Computed values

formula; symmetry; system; method; result; experiment
Co3InN; Pm-3m; -; PET-OMat-S (machine-learned potential); volume 11.4 Å³ per atom; -
Zn₂AsBr; P3m1; (112̄0) biaxial strain, ε = -1.5%; LDA; "lattice constant a 4.023 Å; lattice constant c 6.564 Å; density 5.083 g/cm³; mean distance to the nearest neighbour 2.392 Å; shortest distance from Br to its first shell of neighbours 2.589 Å; longest distance from Br to its first shell of neighbours 2.876 Å"; -
Zr₂TiGeO₈; Cm; -; PET-OMAD-S (machine-learned potential); volume 13.1 Å³ per atom; -
WSTe; P6₃mc; -; PBE+D3(BJ); "density 9.364 g/cm³; mean distance to the nearest neighbour 2.520 Å; lattice constant a 3.314 Å; lattice constant c 12.81 Å; mean distance from the W site to its 6 nearest neighbours 2.569 Å"; -
MgCd₂STe₂; Imm2; -; PET-OMat-S (machine-learned potential); "shear modulus (Hill average) 14.76 GPa; Young's modulus (Hill average) 39.41 GPa; Poisson's ratio (Hill average) 0.335; longitudinal speed of sound in a polycrystal 3.562 km/s; transverse speed of sound in a polycrystal 1.775 km/s; elastic Debye temperature 187.4 K"; -
InGaSSe; P3̄m1; -; PBE+D3(BJ); lowest optical phonon at the zone centre (negative if imaginary) 17.81 cm⁻¹; -
Pb₄SnSe₅; I4/mmm; (001) biaxial strain, ε∥ = +1.6%, ε⊥ = 0; LDA; calculated band gap 0.00 eV; -
umangite (Cu₃Se₂); -; (001) biaxial strain, ε∥ = +2%, ε⊥ = 0; r2SCAN; "density of states within about 0.2 eV of the Fermi level 0.855 states/eV per atom; energy relative to the unstrained cell 7.143 meV/atom; mean in-plane stress, positive in tension 3.088 GPa"; -
emplectite CuBiS₂; -; (001) biaxial strain, ε∥ = +3.6%, ε⊥ = 0; PBEsol+U; calculated band gap 0.64 eV; unstrained CuBiS2 (Pnma): band gap = 1.65 eV (approximate value)
AlMoN₂; P6₃/mmc; -; PBE; volume 9.5 Å³ per atom; -
InAlAsP; Pmm2; +2% axial strain along [100] at fixed cross-section; PBE; calculated band gap 0.85 eV; -
Ge4Te3S; -; sheet, +2.4% biaxial strain in its plane; MS2; ionization potential 4.69 eV; -